Simulation summary

With PET-OMat-S (machine-learned potential), we obtain for Zr3Nb3SnSb (space group R3) an elastic constant C44 of 38.53 GPa, a Poisson's ratio (Hill average) of 0.389, a longitudinal speed of sound in a polycrystal of 4.297 km/s, a transverse speed of sound in a polycrystal of 1.833 km/s and an elastic Debye temperature of 225.1 K.